Simulation summary

r²SCAN run on Rh2CoNiAl4 [P4/mmm] finished: E_f = -0.9 eV/atom
GGA-PBEsol run on tetragonal Ge1 Pd2 Si1 Sr2 [P4mm, #99] finished: E_f = -0.7 eV/atom
r²SCAN run on cubic Mo7 Ru1 [Im-3m, #229] finished: E_f = 0.1 eV/atom
r2SCAN+rVV10 run on trigonal Mo2 Se1 Te7 W2 [P3m1, #156] (remark: doubtful: it includes the strain energy of another functional's geometry) finished: E_f = -0.2 eV/atom